Relaxed structures from a DFT study of C on Si's site next to Mg on Si's site in SiC (P63mc)

They can include metastable forms and reference structures, such as a clean host or a free molecule. Learned potentials proposed many of the starting structures, and made any amorphous part.

A periodic cell (C201MgSi198, net moment 2 μB), relaxed in HSE06:
400
Lattice="15.3638 0 0 -7.6819 13.3055 0 0 0 20.1123" pbc="T T T"
Si 3.071 0.003 0.004
Si 6.142 -0.001 0
Si 15.361 0.001 -0.001
Si 1.534 2.661 -0.002
Si 4.605 2.661 0.003
Si 3.073 5.322 -0.001
Si 6.144 5.322 -0.002
Si 12.29 5.319 -0.002
Si -4.61 7.982 -0.001
Si -1.535 7.98 0.003
Si 1.533 7.979 0.003
Si 4.608 7.982 -0.002
Si 7.681 7.983 -0.001
Si -6.147 10.644 0
Si -3.074 10.644 0.002
Si -0.002 10.642 0
Si 6.144 10.643 -0.002
C 3.068 0.006 1.894
C 15.36 0.002 1.887
C 1.53 2.663 1.886
C 4.6 2.66 1.894
C 7.674 2.66 1.883
C 10.745 2.659 1.877
C 13.821 2.658 1.885
C -0.002 5.317 1.886
C 3.073 5.323 1.886
C 6.144 5.322 1.885
C 9.216 5.321 1.884
C 12.29 5.319 1.886
C -1.534 7.977 1.893
C 1.53 7.976 1.893
C 4.608 7.983 1.885
C 7.681 7.983 1.886
C 10.753 7.982 1.885
C -3.075 10.644 1.89
C -0.005 10.64 1.887
C 3.067 10.638 1.883
C 6.143 10.643 1.885
C 9.216 10.645 1.886
C -1.543 13.304 1.887
C 1.528 13.301 1.88
C 4.602 13.299 1.878
Si -0.005 1.777 2.514
Si 3.059 1.781 2.529
Si 6.138 1.773 2.514
Si 9.208 1.77 2.506
Si 12.278 1.768 2.498
Si -1.537 4.431 2.515
Si 1.537 4.436 2.509
Si 4.609 4.436 2.514
Si 7.68 4.434 2.513
Si 10.751 4.432 2.51
Si -3.075 7.094 2.514
Si -0.002 7.081 2.529
Si 3.073 7.096 2.514
Si 6.145 7.097 2.514
Si 9.217 7.095 2.514
Si -4.612 9.756 2.514
Si -1.54 9.752 2.519
Si 1.531 9.752 2.514
Si 4.606 9.757 2.512
Si 7.68 9.757 2.513
Si -6.149 12.419 2.513
Si -3.079 12.419 2.519
Si -0.007 12.415 2.513
Si 3.063 12.413 2.506
Si 6.141 12.418 2.509
C -0.008 1.783 4.412
C 3.044 1.792 4.438
C 6.132 1.773 4.406
C 9.2 1.766 4.394
C 12.264 1.76 4.381
C -1.534 4.426 4.412
C 1.549 4.443 4.398
C 4.613 4.438 4.407
C 7.682 4.434 4.405
C 10.753 4.43 4.401
C -3.074 7.093 4.403
C 0 7.063 4.438
C 3.076 7.099 4.407
C 6.147 7.098 4.406
C 9.218 7.095 4.406
C -1.541 9.746 4.413
C 1.527 9.748 4.406
C -4.613 9.757 4.406
C 4.607 9.76 4.405
C 7.68 9.759 4.406
C -6.15 12.421 4.404
C -3.086 12.422 4.413
C -0.013 12.412 4.405
C 3.056 12.408 4.395
C 6.14 12.421 4.401
Si -0.003 0.005 5.016
Si 3.058 0.011 5.035
Si 13.801 2.648 5.006
Si 4.601 2.666 5.028
Si 7.671 2.658 5.024
Si 10.734 2.652 5.014
Si -3.073 5.319 5.021
Si 3.084 5.33 5.026
Si 6.151 5.324 5.027
Si 9.22 5.32 5.027
Si -4.609 7.981 5.026
Si -1.536 7.966 5.035
Si 1.535 7.975 5.028
Si 4.613 7.988 5.027
Si 7.684 7.985 5.027
Si -6.148 10.647 5.025
Si -3.078 10.642 5.029
Si -0.008 10.638 5.029
Si 3.063 10.638 5.023
Si 6.144 10.648 5.025
Si -1.546 13.304 5.029
Si 1.523 13.3 5.022
Si 4.589 13.295 5.009
Si 1.501 2.701 5.056
Si 0.016 5.273 5.057
C 13.605 2.542 6.846
C 0.003 0.012 6.898
C 3.041 0.044 6.921
C 6.132 -0.001 6.914
C 10.708 2.646 6.887
C 4.602 2.666 6.912
C 7.665 2.658 6.908
C -3.063 5.322 6.895
C 3.105 5.342 6.914
C 6.158 5.327 6.914
C 9.225 5.322 6.913
C -1.515 7.937 6.92
C -4.605 7.984 6.911
C 1.536 7.977 6.912
C 4.619 7.994 6.914
C 7.688 7.989 6.913
C -3.077 10.644 6.915
C -0.008 10.635 6.915
C 3.06 10.633 6.908
C -6.145 10.652 6.911
C 6.147 10.653 6.913
C 1.519 13.296 6.909
C 4.569 13.273 6.888
C 1.43 2.818 6.986
C 0.083 5.152 6.986
Si 13.798 0.83 7.505
Si 4.601 0.895 7.546
Si 7.67 0.886 7.542
Si 10.735 0.882 7.534
Si 9.199 3.546 7.545
Si 6.146 3.554 7.546
Si 12.218 3.563 7.544
Si 4.635 6.225 7.545
Si 7.694 6.214 7.544
Si 10.764 6.211 7.545
Si -3.065 8.855 7.544
Si 0 8.86 7.546
Si 3.077 8.869 7.544
Si 6.155 8.879 7.543
Si 9.225 8.876 7.542
Si -4.619 11.548 7.544
Si -1.541 11.53 7.543
Si 1.527 11.525 7.542
Si 4.595 11.516 7.539
Si 7.686 11.54 7.54
Si 1.493 0.949 7.562
Si 3.108 3.586 7.56
Si -1.51 6.14 7.563
Si 1.584 6.222 7.559
C 0.481 3.826 7.687
C 0.329 3.736 9.088
C 13.826 0.648 9.35
C 1.539 0.892 9.44
C 4.613 0.892 9.437
C 7.677 0.888 9.434
C 10.746 0.889 9.426
C 9.19 3.546 9.434
C 3.135 3.562 9.438
C 6.155 3.555 9.434
C 12.137 3.633 9.356
C -1.539 6.208 9.437
C 4.625 6.221 9.435
C 7.688 6.217 9.434
C 10.745 6.238 9.434
C 1.578 6.257 9.437
C -3.069 8.874 9.434
C 0.003 8.872 9.436
C 3.083 8.881 9.434
C 6.153 8.877 9.434
C 9.22 8.88 9.433
C -4.606 11.537 9.434
C -1.536 11.533 9.435
C 1.532 11.531 9.434
C 4.598 11.514 9.431
C 7.692 11.522 9.432
Mg -1.445 2.744 9.928
Si 1.597 2.669 10.016
Si 10.749 2.677 10.044
Si 0.029 5.374 10.011
Si 3.082 0.001 10.059
Si 6.148 -0.001 10.058
Si 9.214 0.002 10.055
Si 4.641 2.664 10.064
Si 7.679 2.662 10.059
Si 3.096 5.337 10.066
Si 6.157 5.328 10.058
Si 9.222 5.323 10.053
Si 12.272 5.318 10.051
Si -4.609 7.994 10.059
Si -1.536 7.985 10.056
Si 1.551 8.01 10.063
Si 4.618 7.992 10.059
Si 7.688 7.988 10.057
Si -6.134 10.644 10.062
Si -3.069 10.646 10.056
Si -0.002 10.646 10.057
Si 3.065 10.645 10.061
Si 6.146 10.647 10.059
Si -7.655 13.292 10.084
Si 4.576 13.289 10.069
C 3.075 0.003 11.942
C 6.147 0.001 11.943
C 9.219 0.001 11.941
C 12.291 0 11.945
C 1.532 2.674 11.907
C 4.618 2.663 11.945
C 7.684 2.66 11.945
C 10.76 2.661 11.937
C -3.068 5.319 11.939
C 0.008 5.307 11.903
C 3.083 5.328 11.945
C 6.152 5.325 11.943
C 9.223 5.323 11.941
C -4.605 7.986 11.944
C -1.534 7.981 11.939
C 1.541 7.988 11.944
C 4.614 7.988 11.943
C 7.687 7.986 11.942
C -6.14 10.646 11.945
C -3.071 10.645 11.942
C 0 10.645 11.943
C 3.072 10.646 11.945
C 6.149 10.648 11.943
C 0.008 0 11.953
C -1.513 2.654 12.041
Si -0.007 1.786 12.579
Si 3.072 1.781 12.559
Si 6.151 1.774 12.576
Si 9.228 1.777 12.569
Si 12.317 1.789 12.564
Si -1.531 4.411 12.563
Si 1.541 4.437 12.558
Si 4.617 4.438 12.573
Si 7.689 4.435 12.571
Si 10.762 4.431 12.567
Si -3.07 7.089 12.568
Si 0.003 7.088 12.556
Si 3.078 7.101 12.573
Si 6.151 7.099 12.572
Si 9.223 7.095 12.57
Si -4.605 9.757 12.575
Si -1.534 9.756 12.571
Si 1.536 9.76 12.576
Si 4.611 9.762 12.572
Si 7.685 9.759 12.572
Si -6.141 12.419 12.578
Si -3.07 12.42 12.573
Si 0.002 12.42 12.572
Si 3.073 12.422 12.575
Si 6.147 12.423 12.573
C 0.021 1.767 14.477
C 3.074 1.777 14.454
C 6.147 1.773 14.466
C 9.219 1.774 14.462
C 12.285 1.769 14.469
C -1.531 4.449 14.467
C 1.538 4.434 14.454
C 4.613 4.437 14.463
C 7.685 4.436 14.463
C 10.758 4.434 14.462
C -3.072 7.097 14.461
C 0.003 7.092 14.452
C 3.076 7.098 14.463
C 6.148 7.098 14.463
C 9.221 7.097 14.463
C -4.607 9.757 14.465
C -1.535 9.756 14.462
C 1.537 9.758 14.465
C 4.611 9.759 14.464
C 7.684 9.759 14.464
C -6.141 12.416 14.467
C -3.071 12.419 14.464
C 0 12.418 14.464
C 3.073 12.418 14.465
C 6.148 12.421 14.465
Si 0.006 0.001 15.089
Si 3.074 0.002 15.082
Si 6.147 0 15.085
Si 9.219 0.001 15.084
Si 12.291 0.004 15.085
Si -1.531 2.661 15.067
Si 1.54 2.661 15.087
Si 4.611 2.662 15.081
Si 7.685 2.661 15.083
Si 10.758 2.659 15.083
Si -3.068 5.322 15.083
Si 0 5.321 15.082
Si 3.073 5.322 15.081
Si 6.149 5.323 15.084
Si 9.223 5.321 15.082
Si -4.606 7.982 15.084
Si -1.535 7.98 15.079
Si 1.537 7.982 15.08
Si 4.612 7.985 15.084
Si 7.685 7.984 15.084
Si -6.143 10.644 15.086
Si -3.071 10.644 15.085
Si 0 10.644 15.085
Si 3.073 10.645 15.085
Si 6.148 10.648 15.084
C 3.073 0.002 16.97
C 6.145 -0.001 16.972
C 9.217 -0.001 16.97
C -1.535 2.661 16.964
C 1.54 2.663 16.974
C 4.608 2.661 16.969
C 7.681 2.661 16.97
C 10.753 2.661 16.971
C -3.073 5.322 16.971
C 0.003 5.322 16.97
C 3.073 5.322 16.969
C 6.146 5.322 16.97
C 9.219 5.322 16.97
C -4.608 7.983 16.971
C -1.535 7.981 16.968
C 1.536 7.982 16.968
C 4.61 7.983 16.97
C 7.683 7.983 16.97
C -6.145 10.644 16.973
C -3.072 10.644 16.972
C -0.001 10.643 16.971
C 3.072 10.643 16.971
C 6.146 10.644 16.971
C -7.681 13.303 16.975
C 4.609 13.303 16.972
Si 1.536 0.888 17.599
Si 4.609 0.888 17.599
Si 7.681 0.887 17.598
Si 10.754 0.887 17.596
Si 13.827 0.888 17.595
Si -0.001 3.547 17.595
Si 3.073 3.549 17.6
Si 6.145 3.548 17.598
Si 9.218 3.548 17.597
Si 12.293 3.546 17.594
Si -1.536 6.207 17.597
Si 1.537 6.208 17.598
Si 4.609 6.209 17.597
Si 7.683 6.209 17.598
Si 10.756 6.208 17.599
Si -3.071 8.869 17.599
Si 0 8.868 17.598
Si 3.071 8.868 17.598
Si 6.146 8.87 17.598
Si 9.22 8.87 17.599
Si -4.609 11.533 17.6
Si -1.537 11.531 17.6
Si 1.536 11.53 17.598
Si 4.609 11.53 17.598
Si 7.682 11.531 17.601
C 1.535 0.887 19.492
C 4.607 0.888 19.493
C 7.678 0.886 19.49
C 10.751 0.885 19.488
C 13.825 0.886 19.489
C -0.002 3.547 19.49
C 3.071 3.548 19.493
C 6.141 3.547 19.492
C 9.214 3.548 19.489
C 12.289 3.546 19.489
C -1.537 6.208 19.491
C 1.536 6.207 19.492
C 4.608 6.209 19.49
C 7.681 6.209 19.49
C 10.754 6.208 19.492
C -3.072 8.869 19.494
C -0.001 8.868 19.492
C 3.07 8.866 19.492
C 6.145 8.869 19.49
C 9.218 8.87 19.491
C -4.61 11.533 19.494
C -1.538 11.53 19.492
C 1.534 11.529 19.49
C 4.607 11.527 19.489
C 7.681 11.531 19.493
Si 7.678 2.661 20.109
Si 10.75 2.66 20.105
Si 13.825 2.66 20.109
Si -0.002 5.32 20.11
Si 9.217 5.321 20.11
Si 3.07 10.641 20.109
Si 1.532 13.303 20.108
Si 4.606 13.302 20.105

A periodic cell (C201MgSi198, charge -1, net moment 1 μB), relaxed in HSE06:
400
Lattice="15.3638 0 0 -7.6819 13.3055 0 0 0 20.1123" pbc="T T T"
Si 3.072 0.001 -0.002
Si 6.146 0 -0.001
Si 9.22 0 0.001
Si 12.292 0 -0.002
Si 4.609 2.661 -0.002
Si 7.683 2.661 -0.001
Si 6.145 5.323 -0.001
Si -4.608 7.983 -0.001
Si -1.537 7.982 0
Si 1.536 7.983 0
Si 4.609 7.984 -0.001
Si 7.681 7.984 0
Si -3.073 10.645 -0.002
Si 0.001 10.645 0
Si 3.073 10.645 -0.001
C 0.001 0 1.882
C 3.073 0.001 1.886
C 6.147 0.001 1.886
C 9.221 0.002 1.889
C 12.292 0 1.885
C -1.535 2.661 1.883
C 1.538 2.661 1.88
C 4.61 2.661 1.885
C 7.684 2.661 1.885
C 10.756 2.662 1.885
C -3.072 5.322 1.883
C 0.001 5.322 1.883
C 3.073 5.322 1.883
C 6.145 5.323 1.884
C 9.22 5.322 1.885
C -4.608 7.983 1.886
C -1.536 7.983 1.887
C 1.537 7.983 1.886
C 4.609 7.984 1.885
C 7.682 7.985 1.885
C -6.146 10.647 1.884
C -3.072 10.646 1.883
C 0.002 10.646 1.886
C 3.074 10.646 1.887
C 6.146 10.646 1.885
Si 0.004 1.774 2.509
Si 3.073 1.776 2.516
Si 6.147 1.776 2.516
Si 9.222 1.777 2.518
Si 12.292 1.774 2.513
Si -1.537 4.438 2.514
Si 1.537 4.434 2.513
Si 4.609 4.436 2.514
Si 7.682 4.436 2.513
Si 10.758 4.436 2.518
Si -3.072 7.093 2.52
Si 0.001 7.095 2.518
Si 3.073 7.096 2.515
Si 6.146 7.097 2.515
Si 9.219 7.097 2.515
Si -4.609 9.759 2.513
Si -1.536 9.759 2.514
Si 1.537 9.757 2.517
Si 4.61 9.758 2.516
Si 7.683 9.758 2.515
Si -6.146 12.42 2.516
Si -3.072 12.42 2.515
Si 0.002 12.42 2.516
Si 3.076 12.42 2.519
Si 6.147 12.42 2.516
C 0.007 1.773 4.397
C 3.072 1.777 4.41
C 6.148 1.776 4.408
C 9.224 1.778 4.413
C 12.294 1.774 4.403
C -1.537 4.437 4.404
C 1.539 4.432 4.402
C 4.61 4.436 4.404
C 7.68 4.435 4.4
C 10.758 4.436 4.411
C -3.072 7.092 4.413
C 0.001 7.092 4.409
C 3.073 7.096 4.406
C 6.146 7.097 4.406
C 9.218 7.097 4.403
C -4.609 9.763 4.401
C -1.535 9.761 4.401
C 1.538 9.757 4.409
C 4.61 9.758 4.407
C 7.683 9.759 4.406
C -6.147 12.422 4.409
C -3.072 12.422 4.406
C 0.003 12.421 4.407
C 3.078 12.421 4.413
C 6.147 12.421 4.409
Si -0.001 0.005 5.035
Si 3.074 0.002 5.03
Si 6.147 0.002 5.03
Si 9.222 0.003 5.032
Si 12.298 0.006 5.038
Si -1.528 2.66 5.006
Si 1.534 2.664 5.036
Si 4.61 2.664 5.031
Si 7.685 2.665 5.032
Si 10.764 2.666 5.037
Si 0.004 5.313 5.034
Si 3.073 5.321 5.028
Si 6.146 5.322 5.028
Si 9.215 5.321 5.026
Si -4.609 7.988 5.027
Si -1.536 7.986 5.028
Si 1.535 7.98 5.034
Si 4.61 7.983 5.03
Si 7.684 7.983 5.031
Si -6.145 10.647 5.03
Si -3.072 10.646 5.028
Si 0 10.646 5.03
Si 3.075 10.645 5.033
Si 6.147 10.645 5.03
Si -3.071 5.318 5.054
C -0.004 0.009 6.926
C 3.074 0.003 6.915
C 6.149 0.004 6.915
C 9.223 0.004 6.917
C 12.303 0.011 6.932
C -1.518 2.652 6.871
C 1.529 2.662 6.928
C 4.609 2.664 6.917
C 7.69 2.665 6.919
C 10.774 2.664 6.932
C 0.007 5.301 6.912
C 3.073 5.32 6.91
C 6.143 5.323 6.911
C 9.21 5.317 6.896
C -4.609 7.995 6.897
C -1.536 7.994 6.898
C 1.535 7.978 6.919
C 4.609 7.984 6.914
C 7.682 7.984 6.915
C -3.072 10.649 6.912
C 0.002 10.648 6.913
C 3.076 10.647 6.919
C 6.146 10.647 6.914
C -6.148 10.652 6.914
C -3.067 5.316 6.957
Si 1.54 0.888 7.549
Si 4.611 0.889 7.544
Si 7.685 0.891 7.545
Si 3.066 3.55 7.545
Si 12.35 3.516 7.548
Si 6.148 3.552 7.545
Si 9.234 3.558 7.546
Si 4.607 6.207 7.544
Si 7.681 6.207 7.549
Si -3.073 8.868 7.541
Si -0.003 8.871 7.548
Si 3.071 8.868 7.546
Si 6.146 8.871 7.545
Si 9.22 8.875 7.548
Si -4.609 11.533 7.544
Si -1.536 11.533 7.544
Si 1.537 11.534 7.545
Si 4.615 11.538 7.546
Si 7.679 11.54 7.544
Si 10.758 0.889 7.552
Si 13.836 0.923 7.568
Si -0.028 3.53 7.57
Si -1.507 6.226 7.559
Si 1.532 6.196 7.551
Si 10.726 6.225 7.557
C 1.544 0.885 9.438
C 4.609 0.889 9.435
C 7.684 0.892 9.437
C 10.748 0.874 9.442
C 12.514 3.176 9.44
C 3.04 3.544 9.435
C 6.146 3.548 9.437
C 9.265 3.556 9.438
C 1.545 6.171 9.438
C 4.599 6.207 9.435
C 7.64 6.206 9.438
C -1.38 6.295 9.365
C 10.582 6.303 9.363
C -3.076 8.872 9.43
C 0.01 8.898 9.436
C 3.07 8.872 9.436
C 6.138 8.879 9.435
C 9.195 8.914 9.437
C -4.61 11.538 9.435
C -1.536 11.537 9.435
C 1.54 11.54 9.435
C 4.623 11.561 9.436
C 7.66 11.571 9.434
C 13.844 1.057 9.499
C -0.175 3.436 9.498
Mg -3.082 5.34 10.026
Si -0.037 5.301 10.05
Si 9.208 5.353 10.047
Si -1.525 7.976 10.042
Si 10.731 7.984 10.04
Si -0.002 0.041 10.066
Si 3.076 0.001 10.057
Si 6.146 0.004 10.056
Si 9.212 -0.001 10.062
Si 12.307 0.041 10.065
C -1.516 2.624 10.059
Si 10.791 2.634 10.092
Si 1.485 2.651 10.061
Si 4.597 2.661 10.055
Si 7.7 2.668 10.057
Si 3.071 5.317 10.057
Si 6.13 5.325 10.058
Si 1.524 7.968 10.051
Si 4.605 7.983 10.054
Si 7.678 7.987 10.052
Si -3.074 10.638 10.052
Si -6.16 10.671 10.056
Si 0.004 10.653 10.057
Si 3.076 10.655 10.055
Si 6.144 10.654 10.056
C 13.829 2.652 11.727
C 0.003 -0.001 11.942
C 3.074 0 11.942
C 6.145 0.001 11.943
C 9.215 0 11.945
C 1.536 2.66 11.94
C 4.606 2.662 11.941
C 7.683 2.663 11.943
C -0.004 5.319 11.938
C 3.071 5.319 11.944
C 6.139 5.321 11.945
C 9.212 5.323 11.944
C -1.541 7.98 11.938
C 1.532 7.979 11.939
C 4.606 7.983 11.942
C 7.679 7.985 11.941
C 10.751 7.984 11.939
C -3.074 10.645 11.941
C -0.002 10.646 11.943
C 3.072 10.646 11.941
C 6.144 10.646 11.941
C -6.149 10.651 11.943
C 4.608 13.304 11.942
C 10.75 2.66 11.957
C 12.281 5.307 12.101
Si -0.019 1.785 12.518
Si 12.309 1.786 12.521
Si -1.556 4.424 12.524
Si 3.07 1.774 12.567
Si 6.145 1.776 12.567
Si 9.217 1.774 12.575
Si 1.527 4.438 12.562
Si 4.605 4.436 12.572
Si 7.684 4.441 12.569
Si 10.761 4.447 12.588
Si -3.077 7.074 12.574
Si -0.012 7.09 12.562
Si 3.068 7.094 12.567
Si 6.144 7.096 12.568
Si 9.221 7.095 12.567
Si -1.54 9.748 12.565
Si -4.611 9.751 12.564
Si 1.533 9.754 12.564
Si 4.608 9.757 12.567
Si 7.682 9.757 12.567
Si -6.144 12.42 12.57
Si -3.073 12.416 12.569
Si -0.003 12.417 12.572
Si 3.071 12.42 12.568
Si 6.146 12.419 12.565
C -0.014 1.779 14.428
C 12.305 1.784 14.432
C -1.52 4.407 14.447
C 3.07 1.774 14.46
C 6.144 1.774 14.461
C 9.216 1.771 14.465
C 1.539 4.435 14.456
C 4.607 4.434 14.465
C 7.676 4.435 14.465
C 10.731 4.425 14.485
C -3.074 7.111 14.478
C -0.004 7.093 14.461
C 3.071 7.096 14.461
C 6.144 7.097 14.463
C 9.217 7.096 14.465
C -4.612 9.76 14.461
C -1.537 9.758 14.462
C 1.535 9.756 14.46
C 4.608 9.757 14.461
C 7.681 9.758 14.461
C -6.147 12.421 14.462
C -3.073 12.419 14.462
C -0.001 12.418 14.464
C 3.073 12.42 14.46
C 6.145 12.417 14.457
Si 12.292 5.315 15.05
Si -0.003 0.006 15.067
Si 3.072 0.001 15.08
Si 6.144 0 15.082
Si 9.217 -0.001 15.083
Si 12.294 0.008 15.068
Si -1.533 2.661 15.079
Si 1.529 2.662 15.066
Si 4.607 2.661 15.081
Si 7.681 2.662 15.082
Si 10.756 2.661 15.077
Si -0.004 5.313 15.071
Si 3.07 5.322 15.079
Si 6.143 5.322 15.082
Si 9.213 5.32 15.089
Si -4.608 7.984 15.085
Si -1.54 7.983 15.084
Si 1.531 7.98 15.079
Si 4.607 7.983 15.081
Si 7.683 7.982 15.081
Si -6.146 10.645 15.08
Si -3.074 10.643 15.08
Si -0.002 10.643 15.081
Si 3.071 10.644 15.08
Si 6.145 10.644 15.079
C -0.001 0.003 16.959
C 3.073 0 16.968
C 6.145 0 16.97
C 9.218 -0.001 16.97
C 12.291 0.003 16.96
C 1.532 2.659 16.959
C 4.608 2.66 16.969
C 7.681 2.661 16.97
C 10.758 2.655 16.967
C 13.827 2.657 16.968
C -3.07 5.319 16.956
C -0.001 5.321 16.964
C 3.071 5.322 16.968
C 6.144 5.323 16.971
C 9.214 5.324 16.976
C -1.535 7.985 16.973
C 1.535 7.984 16.968
C 4.608 7.984 16.969
C 7.68 7.984 16.971
C 10.752 7.985 16.974
C -6.147 10.645 16.968
C -3.073 10.644 16.969
C 0 10.644 16.97
C 3.072 10.645 16.968
C 6.144 10.645 16.967
Si 1.535 0.888 17.591
Si 4.609 0.887 17.597
Si 7.682 0.887 17.598
Si 10.756 0.886 17.597
Si 13.827 0.887 17.594
Si -0.002 3.548 17.592
Si 3.07 3.547 17.591
Si 6.145 3.549 17.597
Si 9.22 3.547 17.595
Si 12.292 3.549 17.591
Si -1.539 6.207 17.591
Si 1.533 6.209 17.594
Si 4.607 6.209 17.596
Si 7.681 6.21 17.6
Si 10.758 6.207 17.591
Si -3.073 8.869 17.598
Si -0.001 8.869 17.599
Si 3.071 8.87 17.596
Si 6.145 8.871 17.596
Si 9.217 8.87 17.599
Si -4.61 11.531 17.596
Si -1.537 11.531 17.597
Si 1.536 11.531 17.598
Si 4.608 11.534 17.592
Si 7.681 11.534 17.592
C 1.536 0.887 19.486
C 4.609 0.887 19.49
C 7.683 0.887 19.491
C 10.756 0.886 19.49
C 13.827 0.886 19.488
C 0 3.548 19.486
C 3.072 3.548 19.486
C 6.146 3.548 19.491
C 9.219 3.547 19.489
C 12.292 3.548 19.487
C -1.537 6.209 19.487
C 1.536 6.21 19.488
C 4.608 6.21 19.489
C 7.681 6.21 19.493
C 10.756 6.209 19.487
C -3.072 8.871 19.491
C 0 8.871 19.492
C 3.072 8.871 19.49
C 6.145 8.872 19.49
C 9.218 8.871 19.492
C -4.609 11.532 19.489
C -1.536 11.532 19.49
C 1.537 11.532 19.491
C 4.609 11.533 19.487
C 7.681 11.533 19.486
Si 0 0 20.108
Si -1.536 2.662 20.108
Si 1.536 2.661 20.107
Si 10.756 2.662 20.11
Si -3.072 5.322 20.109
Si -0.001 5.322 20.109
Si 3.072 5.322 20.109
Si 9.22 5.322 20.11
Si -6.146 10.646 20.11
Si 6.145 10.646 20.11
